Br⁻ formation from gas-phase SnBr by electron attachment with loss of atomic Sn by PBE0-D3(BJ)//ωB97X-D3(BJ) (remark: not checked against measurements; an atom's spin-orbit lowering may be too small) → reaction threshold energy from thermochemistry at 0 K 0.14 eV
the gas-phase dissociative electron attachment e⁻ + Ni(PMe3) → Ni⁻ + PMe3 by PBE0-D3(BJ)//ωB97X-D3(BJ) (remark: not checked against measurements; the double hybrid and the other functionals disagree; a ground state's spin is unsure) → reaction threshold energy from thermochemistry at 0 K 0.05 eV
the gas-phase dissociative ionization e⁻ + RuO(OH) → Ru(OH) + O⁺ + 2 e⁻ by ωB97M-V//ωB97X-D3(BJ) (remark: not checked against measurements; a ground state's spin is unsure) → reaction threshold energy from thermochemistry at 0 K 18.86 eV
the gas-phase dissociative electron attachment e⁻ + GeHMeCl2 → GeHCl2 + CH3⁻ by PBE0-D3(BJ)//ωB97X-D3(BJ) (remark: not checked against measurements) → reaction threshold energy from thermochemistry at 0 K 3.36 eV
H-loss channel forming WCl4⁻ in DEA to gaseous WHCl4 by CCSD(T)//ωB97X-D3(BJ) (remark: not checked against measurements) → reaction threshold energy from thermochemistry at 0 K -0.35 eV
gas-phase dissociative ionization e⁻ + HNEtMe → CH2NHMe + CH3⁺ + 2 e⁻, parent molecule: ethylmethylamine by r2SCAN-D4//ωB97X-D3(BJ) → reaction threshold energy from thermochemistry at 0 K 13.25 eV
gas-phase electron-impact dissociative ionization ReO3(NH2) + e⁻ → O⁺ + ReO2(NH2) + 2e⁻ by r2SCAN-D4//ωB97X-D3(BJ) (remark: not checked against measurements) → reaction threshold energy from thermochemistry at 0 K 19.96 eV
the gas-phase dissociative ionization e⁻ + AlH2F → AlHF⁺ + H + 2 e⁻ by B2GP-PLYP-D3(BJ)//ωB97X-D3(BJ) (remark: not checked against measurements) → reaction threshold energy from thermochemistry at 0 K 11.23 eV
gas-phase GaCl2⁺ production via e⁻ + GaCl2(NSi2H6) → GaCl2⁺ + NSi2H6 + 2e⁻ by ωB97M-V//ωB97X-D3(BJ) (remark: not checked against measurements) → reaction threshold energy from thermochemistry at 0 K 12.02 eV
Br-loss channel forming GeBr3⁻ in DEA to gaseous GeBr4 by ωB97M-V//ωB97X-D3(BJ) (remark: not checked against measurements) → reaction threshold energy from thermochemistry at 0 K -0.89 eV
gas-phase dissociative ionization e⁻ + WCpH2 → WCpH + H⁺ + 2 e⁻ by r2SCAN-D4//ωB97X-D3(BJ) (remark: not checked against measurements; a ground state's spin is unsure) → reaction threshold energy from thermochemistry at 0 K 16.60 eV
gas-phase dissociative electron attachment e⁻ + GaMe2(OSiH3) → GaMe(OSiH3) + CH3⁻ by ωB97M-V//ωB97X-D3(BJ) (remark: not checked against measurements) → reaction threshold energy from thermochemistry at 0 K 3.14 eV
gas-phase dissociative ionization e⁻ + Ta(OEt)4 → Ta(OEt)3⁺ + OEt + 2 e⁻ by B2GP-PLYP-D3(BJ)//ωB97X-D3(BJ) (remark: not checked against measurements; a structure keeps a stray imaginary mode) → reaction threshold energy from thermochemistry at 0 K 9.32 eV
gas-phase dissociative ionization e⁻ + LaEtCl2 → LaCl2⁺ + C2H5 + 2 e⁻ by ωB97M-V//ωB97X-D3(BJ) (remark: not checked against measurements) → reaction threshold energy from thermochemistry at 0 K 8.67 eV
gas-phase ion-pair formation e⁻ + SeMe(SiH3) → SeMe⁻ + SiH3⁺ + e⁻ by CCSD(T)//ωB97X-D3(BJ) (remark: not checked against measurements) → reaction threshold energy from thermochemistry at 0 K 9.47 eV
the gas-phase dissociative ionization e⁻ + WOCl4(AsH3) → WCl4(AsH3)⁺ + O + 2 e⁻ by ωB97M-V//ωB97X-D3(BJ) (remark: not checked against measurements) → reaction threshold energy from thermochemistry at 0 K 13.41 eV